{"formula": "Cs₂NpBr₆", "sg": "Fm3̄m", "xc": "DFT-PBEsol", "remark": "not the ground state", "maximum local spin moment [μ_B]": 2.946}
{"formula": "CaCuIn", "sg": "P31m", "case": "neutral Cu-on-In antisite, 27-atom cell, from the pure elements", "xc": "DFT-r2SCAN", "defect formation energy [eV]": 1.18}
{"formula": "Ag₂Zn₈Ga", "sg": "C2/m", "xc": "optPBE-vdW", "remark": "doubtful: it includes the strain energy of another functional's geometry", "formation energy per atom [eV per atom]": 0.03}
{"formula": "InGaSe₃", "sg": "Cc", "case": "(010) surface, 11.9-Å-thick slab", "xc": "SOGGA", "electron affinity (EA) [eV]": 4.53}
{"formula": "Ba4PbAt4", "case": "(001) film, about 11 Å thick (on the ordered crystal's own axes)", "xc": "WC", "electron affinity (EA) [eV]": 2.87}
{"formula": "D019 Fe₃Ge", "sg": "P6₃/mmc", "case": "(101̄0) surface, 8.8-Å-thick slab", "xc": "DFT-r2SCAN", "remark": "doubtful: it includes the strain energy of another functional's geometry", "γ_surf [J m-2]": 1.43}
{"formula": "ZrPt₆Zn₅", "sg": "Cmmm", "case": "(010) surface, 12.0-Å-thick slab", "xc": "HISS", "theoretical VBM–CBM gap [eV]": 0.00}
{"formula": "SrTl", "sg": "Pm-3m", "xc": "DFT-r2SCAN", "lattice constant a [Å]": 4.068, "density [g/cm^3]": 7.204, "average distance from each atom to its closest neighbor [Å]": 3.523, "smallest interatomic separation [Å]": 3.523, "measured": "a = 4.032 Å (CsCl type (B2), X-ray diffraction)"}
{"formula": "Sc6Ge2PTe3", "sg": "C2/m", "case": "(010) surface, 5.9 Å film", "xc": "r²SCAN+D3(BJ)-ATM+SOC", "density of states N(E) averaged over approximately EF ± 0.2 eV [states/eV per atom]": 0.746}
{"formula": "AgZnInSe₃", "sg": "Cm", "case": "(010) surface, 8.3-Å-thick slab", "xc": "DFT-PBEsol", "VBM depth below vacuum [eV]": 5.54}
{"formula": "IrGe₄", "sg": "P3₁21", "case": "antimony substitutional on iridium, 1 of 6 replaced", "xc": "optB88-vdW", "density of states N(E) averaged over approximately EF ± 0.4 eV [states/eV per atom]": 0.307}
{"formula": "Ni2Co3RuSi4", "sg": "P2/m", "xc": "DFT-r2SCAN", "density of states N(E) averaged over approximately EF ± 0.4 eV [states/eV per atom]": 0.596}
{"formula": "CsRb₃C₄O₄", "sg": "Amm2", "xc": "vdW-DF-C09", "theoretical VBM–CBM gap [eV]": 2.10}
{"formula": "Mg₂Hg₈SeS₇Te₂", "sg": "C2", "xc": "PBE0", "remark": "doubtful: it includes the strain energy of another functional's geometry", "alloy formation enthalpy from the I4̄m2 parent compounds MgHg₄S₄Te and MgHg₄Se₄Te [meV atom⁻¹]": -4.422}
{"formula": "Sc₅HfZn₆", "sg": "Cmmm", "case": "(010) surface, 20.9-Å-thick slab", "xc": "DFT-r2SCAN", "density of states N(E) averaged over approximately EF ± 0.2 eV [states/eV per atom]": 0.939}
{"formula": "InGa₃", "sg": "P4mm", "case": "magnesium substitutional on indium, 1 of 8 replaced", "xc": "DFT-HSE06", "ΔE_sub [eV]": -0.42}
{"formula": "Sc₄IrCu₂In", "sg": "R3̄m", "case": "(112̄0) surface, 4.6-Å-thick slab", "xc": "PET-OMat-S (machine-learned potential)", "γ_surf [J m-2]": 1.07}
{"formula": "MgAg₂GeSe₄", "sg": "I4̄", "xc": "DFT-r2SCAN", "theoretical maximum bandgap in the neighbourhood of the Fermi energy [eV]": 0.998, "theoretical E_gap (HOMO-LUMO) [eV]": 0.998}
{"formula": "YPdAl", "sg": "Pnma", "case": "(001) surface, 15.3 Å film", "xc": "DFT-r2SCAN", "WF [eV]": 3.23}
{"formula": "V₅P₃", "sg": "P6₃/mcm", "case": "tellurium substitutional on phosphorus, 1 of 12 replaced", "xc": "r²SCAN-L", "density of states N(E) averaged over approximately EF ± 0.4 eV [states/eV per atom]": 0.915}
{"formula": "HfZrSe₂Te₂", "sg": "P3̄m1", "case": "antimony substitutional on selenium (next to 3 Hf), 1 of 16 replaced", "xc": "r²SCAN+D3(BJ)", "ΔE_sub [eV]": 2.44}
{"formula": "FeIr₂Rh", "case": "film, in (100) orientation,, approximately 8 Å in thickness, {110}-oriented in the parent tetragonal frame, cobalt in place of the outermost iron", "xc": "DFT-PBEsol", "average distance from each atom to its closest neighbor [Å]": 2.561, "out-of-plane distance between the outermost atoms [Å]": 5.509, "first-neighbor distance from a substitutional site to the film's host atoms [Å]": 2.550}
{"formula": "BaLa₂PdO₅", "sg": "P4/mbm", "xc": "DFT-HSE06", "theoretical maximum bandgap in the neighbourhood of the Fermi energy [eV]": 4.373, "theoretical E_gap (HOMO-LUMO) [eV]": 4.373}
{"formula": "HfTi2N", "sg": "Cmmm", "case": "(100) surface, 11.4 Å film", "xc": "mBEEF", "density of states N(E) averaged over approximately EF ± 0.2 eV [states/eV per atom]": 0.682}